{"formula": "calcium metavanadate (CaV2O6)", "sg": "C2/m", "xc": "r2SCAN", "self-trapping energy E_ST for electrons [eV]": 0.58, "separation between the self-trapped electron level and the bottom of the conduction band [eV]": 1.39, "barrier height E_hop for site-to-site electron hopping [eV]": 0.16}
{"formula": "sodium wolframate (Na2WO4)", "sg": "Fd-3m", "xc": "r2SCAN", "self-trapping energy E_ST for electrons [eV]": 1.10, "separation between the self-trapped electron level and the bottom of the conduction band [eV]": 2.43, "depth of the self-trapped electron level on W [eV]": 2.43}
{"formula": "Na3ScV2O8", "sg": "C2/m", "xc": "r2SCAN", "self-trapping energy E_ST for electrons [eV]": 0.67, "separation between the self-trapped electron level and the bottom of the conduction band [eV]": 1.77}
{"formula": "Sr2BiInO6", "sg": "R-3", "xc": "r2SCAN", "remark": "no self-trapped carrier was found", "self-trapping energy E_ST for electrons [eV]": 0.00}